First-principles data

When substitutional La on the Zr site complexed with substitutional N on the O site in hafnium zirconium oxide (HfZrO4) (Pc) (polar orthorhombic phase, Hf and Zr in alternate (001) planes, charge +2, on the O site with 2 Hf at 2.04 to 2.13 Å and 1 Zr at 2.17 Å, atom: Hf with 6 O at 2.08 to 2.22 Å and 1 N at 2.28 Å, 2.2 Å from the defect) is calculated with PBEsol ΔSCF on r2SCAN geometries (remark: such values missed their lab check, which had only other elements; the frozen core may make Hf's shifts 10 to 20% too large), the core-level Hf 4f binding-energy shift (relative to the perfect crystal) is 0.19 eV. We ran ωB97M-V//ωB97X-D3(BJ) on gaseous SiF3(hmds) (name: (bis(trimethylsilyl)amino)trifluorosilane) and found that its N 2p share of the orbital emptied by vertical ionization is 52 %, its C 2p share of the orbital emptied by vertical ionization is 33 % and its root-mean-square radius of the orbital emptied by vertical ionization is 2.1 Å.